| Crystal | System | Method | Remark | Result |
|---|---|---|---|---|
| Si(111), with one H on each top Si atom | etch step (*Si)Si(OH)3 → *Si(OH) + Si(OH)2(g) (Si(OH)2 leaving), 1.15 nm² cell | r²SCAN+rVV10 | its k-points omit Γ, so the gap may be too wide | calculated gap between the highest occupied and lowest unoccupied levels of the thin slab before reaction, including surface states 1.43 eV; calculated electronic gap of the thin product slab (surface states included, no gas-phase products present) 1.42 eV |
| α-cristobalite SiO2(101) with a single-silanol density of 4.9 nm⁻² | reaction O-AlMe2* + OH → O-AlMe(CH2)* + H2O (hydrogen abstraction by a radical; following O-H* + AlMe3 → O-AlMe2* + CH4; the grafted Al is bonded to one O and one OH of the surface), simulation cell of area 1.63 nm² | HSE06-D3(BJ)//r²SCAN+rVV10 | - | calculated gap between the highest occupied and lowest unoccupied levels of the unreacted thin slab (surface states included) 5.93 eV; vacuum-referenced highest occupied level of the unreacted slab -7.30 eV; vacuum-aligned lowest empty level of the slab before the surface reaction -1.37 eV; calculated final-state band gap E_g of the thin slab (with surface states, without any gas-phase product) 3.77 eV; post-reaction HOMO level of the slab relative to E_vac (any gaseous by-product removed) -6.69 eV; vacuum-referenced LUMO level of the slab after the step and desorption of any gaseous product -2.93 eV |
| β-Si3N4(0001) with 6.0 NH2 and 6.0 NH per nm² | etch step (*N)2(*NH)SiH + H2O(g) → (*N)2(*NH)Si(OH) + H2(g) (H2O replacing H), 1.50 nm² cell | HSE06-D3(BJ)//r²SCAN+rVV10 | - | calculated gap between the highest occupied and lowest unoccupied levels of the thin slab before reaction, including surface states 4.24 eV; vacuum-aligned HOMO level of the starting slab -4.95 eV; LUMO level of the slab before the etch step (E_vac = 0) -0.71 eV; calculated band gap of the thin slab at the transition state, including surface states 4.26 eV; calculated electronic gap of the thin product slab (surface states included, no gas-phase products present) 4.36 eV; E_HOMO of the reacted slab (E_vac = 0, any gas product removed) -5.10 eV |